TaSiGe2 (P-4m2); vdW-DF; density of states within about 0.4 eV of the Fermi level 0.759 states/eV per atom
Ba2IrZnN (P4/mmm), Zn-site Cu, 25% Cu-doped; AM05; density of states within about 0.4 eV of the Fermi level 0.503 states/eV per atom
In2Se (P6_3/mmc); hybrid DFT (HSE06); density of states within about 0.4 eV of the Fermi level 0.243 states/eV per atom
Zr2Zn3Al3 (Pmmm), Zr-site Ti, 1 out of 8; hybrid DFT (HSE06); density of states within about 0.4 eV of the Fermi level 0.247 states/eV per atom
BaMgZn2Ga2 (P-3m1); mBEEF; density of states within about 0.4 eV of the Fermi level 0.444 states/eV per atom
RuRhTe4 (P2_1/c), neutral antisite Rh on the Ru sublattice, calculated in a cell of 24 atoms; HSEsol; density of states within about 0.4 eV of the Fermi level 0.489 states/eV per atom
ScCoTiSi2 (C2/m), neutral antisite Ti on the Si sublattice (3-fold site), calculated in a cell of 30 atoms; hybrid DFT (HSE06); density of states within about 0.4 eV of the Fermi level 0.428 states/eV per atom
D019 WIr3 (P63/mmc), Co substituting for Ir, 1 in 18; DFT (PBEsol); density of states within about 0.4 eV of the Fermi level 0.584 states/eV per atom
Mg4La2PtAg (Amm2); DFT (r2SCAN); density of states within about 0.4 eV of the Fermi level 0.569 states/eV per atom
Ti2TaSn (P4_2/mmc), Ti-site Mn, 1 out of 16; DFT (PBEsol); density of states within about 0.4 eV of the Fermi level 1.325 states/eV per atom; spin polarisation near the Fermi level -2.43 %; net spin moment of the cell 2.038 μB; largest spin moment on one atom 1.527 μB
FeAl6 (Cmcm), Al-site Zr (site 2 of 3), 1 out of 24; hybrid DFT (HSE06); density of states within about 0.4 eV of the Fermi level 0.274 states/eV per atom
Zr5Al2Sn (Fmmm); hybrid DFT (HSE06); density of states within about 0.4 eV of the Fermi level 0.879 states/eV per atom
VMo5Ge2 (P-4m2), neutral Ge-on-Mo antisite (next to 2 V), 32-atom cell; DFT (PBEsol); density of states within about 0.4 eV of the Fermi level 0.563 states/eV per atom
SnGe6Si (R3m), C substituting for Ge (site 1 of 6), 1 in 24; DFT (r2SCAN); density of states within about 0.4 eV of the Fermi level 0.066 states/eV per atom
half-Heusler MgNiSb; DFT (PBEsol); density of states within about 0.4 eV of the Fermi level 0.471 states/eV per atom
VRh3 (Pm-3m), vanadium-site Fe, 12.5% Fe-doped; AM05; density of states within about 0.4 eV of the Fermi level 0.807 states/eV per atom; spin polarisation near the Fermi level 4.44 %; net spin moment of the cell 4.234 μB; largest spin moment on one atom 3.101 μB
MgSc2Al9 (P4/mmm), W substituting for Sc, 1 in 8; DFT (r2SCAN); density of states within about 0.4 eV of the Fermi level 0.375 states/eV per atom
Sc6P2As3Sb (C2/m), P-site Sn, 1 out of 6; DFT (PBEsol) (remark: doubtful: it relaxed to a cell whose proportions differ from the given one's by over 8%); density of states within about 0.4 eV of the Fermi level 0.245 states/eV per atom
Au3CuIn (P2_1/c); DFT-LDA; density of states within about 0.4 eV of the Fermi level 0.271 states/eV per atom
A15 Nb3In, In-site Na, 1 out of 8; optB88-vdW; density of states within about 0.4 eV of the Fermi level 1.316 states/eV per atom
Hf3Te2 (I4/mmm); rev-vdW-DF2; density of states within about 0.4 eV of the Fermi level 0.604 states/eV per atom
La4Pt (I4/m); optB88-vdW; density of states within about 0.4 eV of the Fermi level 1.415 states/eV per atom
Ti4CrCN4 (C2/m), neutral vacant N site (next to 1 Cr and 5 Ti), calculated in a cell of 30 atoms; hybrid DFT (HSE06) (remark: not the ground state); density of states within about 0.4 eV of the Fermi level 0.261 states/eV per atom; spin polarisation near the Fermi level -9.98 %; net spin moment of the cell 5.923 μB; largest spin moment on one atom 2.439 μB
Y2Sc3 (I4/mmm); DFT (PBEsol); density of states within about 0.4 eV of the Fermi level 1.735 states/eV per atom
Mg5RhAg (P4/mmm), neutral vacant Mg site (11-fold site), calculated in a cell of 28 atoms; DFT (PBEsol); density of states within about 0.4 eV of the Fermi level 0.401 states/eV per atom
WTiSiC3 (P3m1); DFT (r2SCAN); density of states within about 0.4 eV of the Fermi level 0.343 states/eV per atom
gersdorffite-P213 (NiAsS), neutral antisite Ni on the As sublattice, calculated in a cell of 24 atoms; r²SCAN+rVV10; density of states within about 0.4 eV of the Fermi level 0.428 states/eV per atom; spin polarisation near the Fermi level -23.73 %; net spin moment of the cell 5.691 μB; largest spin moment on one atom 1.118 μB
TiTa2VSi8 (C2), neutral interstitial H, calculated in a cell of 36 atoms; MS0; density of states within about 0.4 eV of the Fermi level 0.400 states/eV per atom
Sn3Ge4Si5 (P1), neutral vacant Si site (next to 2 Ge, 1 Si and 1 Sn), calculated in a cell of 24 atoms; rev-vdW-DF2; density of states within about 0.4 eV of the Fermi level 0.202 states/eV per atom
Ta4Nb5 (P-3m1), Ta-site Pb (next to 8 Nb), 1 out of 16; r²SCAN+rVV10; density of states within about 0.4 eV of the Fermi level 1.203 states/eV per atom
Ca2TaPt3Si4 (C222); DFT (PBEsol); density of states within about 0.4 eV of the Fermi level 0.407 states/eV per atom
TbNi2Si2 (I4/mmm); DFT (PBEsol); density of states within about 0.4 eV of the Fermi level 1.766 states/eV per atom; spin polarisation near the Fermi level -64.98 %; largest spin moment on one atom 5.974 μB